Simulation summary

According to r2SCAN ΔSCF on r2SCAN+rVV10 geometries, a surface Cu atom (bonded to 9 Cu, and to Zn of the adsorbate; level with the adsorbate-free surface's top heavy atom; one of 3 alike) beside intact adsorbed ZnCl2 on bare Cu(111) (coverage 1.14 per nm²) (remark: its lab check passed, but had no case like this; at best metastable, as a reacted form is lower) has a core-level Cu 2p3/2 binding energy (from the Fermi level, calibrated to one measured line) of 932.71 eV, a core-level Cu 2p3/2 binding-energy shift (relative to the substrate's own line) of -0.09 eV, an initial-state part of the Cu 2p3/2 shift (relative to the substrate's own line) of -0.12 eV and a final-state (screening) part of the Cu 2p3/2 shift (relative to the substrate's own line) of 0.03 eV.